First-principles data

| Formula | Space group | Case | Functional | Result |
|---|---|---|---|---|
| monoclinic Ni3RuSi2 | P2_1/m, no. 11 | spin-orbit: if heavy | r²SCAN with the coupling to phonons | Sommerfeld coefficient γ (r2SCAN, SOC-corrected where applicable) 12.93 mJ/(mol K²) |
| monoclinic Ho5SiSe5 | C2/m, no. 12 | - | r²SCAN with the coupling to phonons | Sommerfeld coefficient γ (r2SCAN, SOC-corrected where applicable) 5.92 mJ/(mol K²) |
| tetragonal TiMo2B2 | P4/mbm, no. 127 | - | r²SCAN with the coupling to phonons | Sommerfeld coefficient γ (r2SCAN, SOC-corrected where applicable) 2.96 mJ/(mol K²) |
| Mo3B2 | P4/mbm | - | r²SCAN with the coupling to phonons | Sommerfeld coefficient γ (r2SCAN, SOC-corrected where applicable) 8.96 mJ/(mol K²) |
| Ta3WB4 | Amm2 | - | Eliashberg theory (on r²SCAN's linear response, with PBEsol's spin-orbit correction) | Sommerfeld coefficient γ (r2SCAN, SOC-corrected where applicable) 7.14 mJ/(mol K²); anisotropic Eliashberg Tc (r2SCAN, with any spin-orbit correction) 0.4 K; r2SCAN electron-phonon coupling constant λ including any spin-orbit correction 0.39; r2SCAN superconducting transition temperature from isotropic Eliashberg theory including any spin-orbit correction 0.4 K; defect-free London length λL calculated with r2SCAN, including the spin-orbit correction if any 45 nm; r2SCAN superconducting coherence length in the clean limit, including any spin-orbit correction 1562 nm |
| tetragonal ScAu2 | I4/mmm, no. 139 | - | Eliashberg theory (on r²SCAN's linear response, with PBEsol's spin-orbit correction) | Sommerfeld coefficient γ (r2SCAN, SOC-corrected where applicable) 2.82 mJ/(mol K²); anisotropic Eliashberg Tc (r2SCAN, with any spin-orbit correction) 0.0 K; r2SCAN electron-phonon coupling constant λ including any spin-orbit correction 0.19; r2SCAN superconducting transition temperature from isotropic Eliashberg theory including any spin-orbit correction 0.0 K; λ⟨ω²⟩ 50.8 meV²; α²F-weighted log-average phonon energy from r2SCAN, including any correction for SOC 11.3 meV |
| CaPd4Ge2 | P42/mnm | - | r²SCAN with the coupling to phonons | Sommerfeld coefficient γ (r2SCAN, SOC-corrected where applicable) 13.30 mJ/(mol K²) |
| Sc4ZrN5 | I4/m | spin-orbit: if heavy | r²SCAN with the coupling to phonons | Sommerfeld coefficient γ (r2SCAN, SOC-corrected where applicable) 4.18 mJ/(mol K²) |
| Y3SnN2 | P63/mmc | - | Eliashberg theory (on r²SCAN's linear response, with PBEsol's spin-orbit correction) | Sommerfeld coefficient γ (r2SCAN, SOC-corrected where applicable) 3.51 mJ/(mol K²); anisotropic Eliashberg Tc (r2SCAN, with any spin-orbit correction) 0.1 K; electron-phonon coupling strength 0.28; superconducting transition temperature from isotropic Eliashberg theory 0.0 K; λ⟨ω²⟩ (r2SCAN, with any SOC correction) 167 meV²; α²F-weighted log-average phonon energy from r2SCAN, including any correction for SOC 14.7 meV |